Computed values

Within r2SCAN+rVV10, orthorhombic NbTe3 in Cmcm, no. 63 is found to have a K_0 of 44 GPa.